Calculated properties

LAK run on Nb₂MoRu (space group P4/mmm) finished: density of electronic states g(E) within roughly 0.2 eV on either side of the Fermi level = 0.336 states/eV per atom, mean carrier speed at the Fermi energy = 6.712 10⁵ m/s
r²SCAN run on Sr₂AuAl (space group R3m) finished: density of electronic states g(E) within roughly 0.2 eV on either side of the Fermi level = 0.794 states/eV per atom, mean carrier speed at the Fermi energy = 3.931 10⁵ m/s
BEEF-vdW run on Ti₃V (space group Cmcm) finished: density of electronic states g(E) within roughly 0.2 eV on either side of the Fermi level = 1.287 states/eV per atom
rVV10 run on niobium(IV) telluride (space group R3m) finished: density of electronic states g(E) within roughly 0.2 eV on either side of the Fermi level = 1.030 states/eV per atom, mean carrier speed at the Fermi energy = 2.351 10⁵ m/s
optB88-vdW run on Co₃Si (space group Fm3̄m) finished: density of electronic states g(E) within roughly 0.2 eV on either side of the Fermi level = 1.096 states/eV per atom, mean carrier speed at the Fermi energy = 2.180 10⁵ m/s, spin polarization near the Fermi level = -58.67 %, largest local magnetic moment (spin contribution) = 1.356 μB
r²SCAN run on MoRu7 (space group Fmm2) finished: density of electronic states g(E) within roughly 0.2 eV on either side of the Fermi level = 0.743 states/eV per atom
PBEsol run on ZrNb₃C₂N₂ (space group Pmmm) finished: density of electronic states g(E) within roughly 0.2 eV on either side of the Fermi level = 0.377 states/eV per atom, arithmetic mean of the Voigt and Reuss shear moduli = 189.3 GPa, polycrystalline Young's modulus (Hill) = 471.5 GPa, ν_H = 0.246, longitudinal sound speed in the polycrystalline material = 8.427 km/s, transverse sound velocity v_t of the polycrystalline aggregate = 4.893 km/s
PBEsol run on KLu₂FeS₆ (space group R3̄) finished: density of electronic states g(E) within roughly 0.2 eV on either side of the Fermi level = 0.655 states/eV per atom, spin polarization near the Fermi level = -42.74 %, largest local magnetic moment (spin contribution) = 1.873 μB
HSE06 run on TaTiSb (space group P4/nmm), on the lattice of HfTiSb finished: density of electronic states g(E) within roughly 0.2 eV on either side of the Fermi level = 0.538 states/eV per atom
HISS run on HfZrSi (space group P4/nmm), on the lattice of HfTiSi finished: density of electronic states g(E) within roughly 0.2 eV on either side of the Fermi level = 0.394 states/eV per atom
BEEF-vdW run on L12 PdCu₃ (space group Pm3̄m) finished: density of electronic states g(E) within roughly 0.2 eV on either side of the Fermi level = 0.337 states/eV per atom, polarization-averaged intraband plasma energy = 7.069 eV, orientation-averaged ρλ product = 8.082 10⁻¹⁶ Ω m²
SG4 run on WAg₃ (space group Pmmm) finished: density of electronic states g(E) within roughly 0.2 eV on either side of the Fermi level = 0.583 states/eV per atom, mean carrier speed at the Fermi energy = 4.156 10⁵ m/s
revTPSS run on MgHf₂C (space group P6₃/mmc), on the lattice of MgTi2C finished: density of electronic states g(E) within roughly 0.2 eV on either side of the Fermi level = 0.757 states/eV per atom
HSE06 run on BaMg₃La₂ (space group P4/mmm) finished: density of electronic states g(E) within roughly 0.2 eV on either side of the Fermi level = 0.826 states/eV per atom
HSE06 run on MnSeF (space group P3m1), +2.25% shear strain between [11-20] and [1-100] finished: density of electronic states g(E) within roughly 0.2 eV on either side of the Fermi level = 0.204 states/eV per atom, spin polarization near the Fermi level = 99.66 %, largest local magnetic moment (spin contribution) = 4.158 μB
HSE06 run on Nb₃AsP₂ (space group P6̄m2) finished: density of electronic states g(E) within roughly 0.2 eV on either side of the Fermi level = 0.148 states/eV per atom, arithmetic mean of the Voigt and Reuss shear moduli = 124.4 GPa, polycrystalline Young's modulus (Hill) = 308.1 GPa, c11 = 283.0 GPa, c12 = 115.5 GPa, c13 = 148.3 GPa
HSE06 run on Cu3Au-type Pt₃Sn, +1% biaxial strain in the (111) plane finished: density of electronic states g(E) within roughly 0.2 eV on either side of the Fermi level = 0.234 states/eV per atom, mean carrier speed at the Fermi energy = 3.541 10⁵ m/s, ΔE vs. the undeformed cell = 3.060 meV per atom, avg. in-plane stress (+ = tension) = 3.015 GPa
LDA run on Mg3ZrAu4 (space group Im-3m), on the lattice of Mg3ZrIr4 finished: density of electronic states g(E) within roughly 0.2 eV on either side of the Fermi level = 0.513 states/eV per atom
rSCAN run on CrB-type tantalum monoboride, +1.5% uniaxial strain along [001] finished: density of electronic states g(E) within roughly 0.2 eV on either side of the Fermi level = 0.198 states/eV per atom, mean carrier speed at the Fermi energy = 6.662 10⁵ m/s
LDA run on niggliite (PtSn), +1.6% biaxial strain in the (11-20) plane, other dimensions held finished: density of electronic states g(E) within roughly 0.2 eV on either side of the Fermi level = 0.408 states/eV per atom, mean carrier speed at the Fermi energy = 8.916 10⁵ m/s
SCAN run on Nb₂GaSb₃ (space group P4̄m2) finished: density of electronic states g(E) within roughly 0.2 eV on either side of the Fermi level = 0.259 states/eV per atom
WC run on VAu₂ (space group I4/mmm) (remark: not the ground state) finished: density of electronic states g(E) within roughly 0.2 eV on either side of the Fermi level = 1.217 states/eV per atom, mean carrier speed at the Fermi energy = 2.009 10⁵ m/s, spin polarization near the Fermi level = 73.59 %, largest local magnetic moment (spin contribution) = 1.692 μB
SCAN+rVV10 run on Y₂NiCu (space group Amm2) finished: density of electronic states g(E) within roughly 0.2 eV on either side of the Fermi level = 0.629 states/eV per atom, mean carrier speed at the Fermi energy = 4.292 10⁵ m/s
SG4 run on Fr2WOCl5 (space group I4mm), +1% biaxial strain in the (001) plane (remark: doubtful: the average over energy may be far from the value at the Fermi level itself, and can even change the other way) finished: density of electronic states g(E) within roughly 0.2 eV on either side of the Fermi level = 0.522 states/eV per atom
PBEsol run on Heusler TiPd₂Sn finished: density of electronic states g(E) within roughly 0.2 eV on either side of the Fermi level = 0.620 states/eV per atom, mean carrier speed at the Fermi energy = 3.391 10⁵ m/s
HSE06 run on Ni₂Ag₂Zn (space group I4/mmm) finished: density of electronic states g(E) within roughly 0.2 eV on either side of the Fermi level = 0.250 states/eV per atom, arithmetic mean of the Voigt and Reuss shear moduli = 47.94 GPa, polycrystalline Young's modulus (Hill) = 127.2 GPa, c11 = 176.6 GPa, c12 = 84.63 GPa, c13 = 107.9 GPa
rev-vdW-DF2 run on tantalum trialuminide (space group Pm3̄m) finished: density of electronic states g(E) within roughly 0.2 eV on either side of the Fermi level = 0.546 states/eV per atom, mean carrier speed at the Fermi energy = 5.933 10⁵ m/s
SOGGA run on VTi₃C₂Si₂ (space group Pmm2) finished: density of electronic states g(E) within roughly 0.2 eV on either side of the Fermi level = 0.631 states/eV per atom
HISS run on B11 TiCu finished: density of electronic states g(E) within roughly 0.2 eV on either side of the Fermi level = 0.421 states/eV per atom, mean carrier speed at the Fermi energy = 4.897 10⁵ m/s
r²SCAN run on MgScPtZn (space group F4̄3m) finished: density of electronic states g(E) within roughly 0.2 eV on either side of the Fermi level = 0.489 states/eV per atom, mean carrier speed at the Fermi energy = 6.594 10⁵ m/s, polarization-averaged intraband plasma energy = 5.894 eV, orientation-averaged ρλ product = 9.934 10⁻¹⁶ Ω m²
PBEsol run on ZrV2C2 (space group Immm) finished: density of electronic states g(E) within roughly 0.2 eV on either side of the Fermi level = 0.367 states/eV per atom, arithmetic mean of the Voigt and Reuss shear moduli = 144.4 GPa, polycrystalline Young's modulus (Hill) = 350.9 GPa, polarization-averaged intraband plasma energy = 3.603 eV, orientation-averaged ρλ product = 16.32 10⁻¹⁶ Ω m², ν_H = 0.215
PBEsol run on ordered SrZnGe₀.₅Sn₀.₅ (space group P6̄m2) finished: density of electronic states g(E) within roughly 0.2 eV on either side of the Fermi level = 0.291 states/eV per atom, arithmetic mean of the Voigt and Reuss shear moduli = 32.04 GPa, polycrystalline Young's modulus (Hill) = 77.95 GPa, c11 = 112.0 GPa, c12 = 27.83 GPa, c13 = 28.29 GPa